With DFT (r2SCAN), we obtain for 10H-ZnS (space group P63mc) a mean linear thermal expansion (200 K) of 6.1 ppm/K, a mean linear thermal expansion (300 K) of 7.4 ppm/K, a mean linear thermal expansion (400 K) of 7.9 ppm/K, a mean linear thermal expansion (500 K) of 8.1 ppm/K, a mean linear thermal expansion (700 K) of 8.4 ppm/K and a mean linear thermal expansion (1000 K) of 8.5 ppm/K. When ZnS (cubic, F-43m) is measured, the linear thermal expansion coefficient is 6.7 10⁻⁶/K.